{"compound": "AgBS2", "space_group": "I-42d, no. 122", "system": "-3% (001) biaxial strain, out-of-plane dimension fixed", "method": "HSE06", "calculated Eg^dir [eV]": 2.970}
{"compound": "SnGeSe4", "space_group": "C2/m, no. 12", "method": "r²SCAN+D3(BJ)", "remark": "doubtful", "electron band mass [m0]": 0.30}
{"compound": "D03 Mn3Si", "system": "-2.4% axial strain in the [001] direction", "method": "PBEsol", "remark": "doubtful", "net magnetic moment μ [μB/atom]": 0.28}
{"compound": "scheelite-type CaMoO4", "space_group": "I41/a", "method": "G0W0+BSE", "Eb^exc of the direct-exciton ground state [eV]": 1.387, "excitation energy of the lowest-lying bright excitonic state [eV]": 4.790, "index of refraction at 589 nm (excitons included)": 1.984, "measured": "refractive index 1.97 (powellite, at 589 nm, anisotropic crystal)"}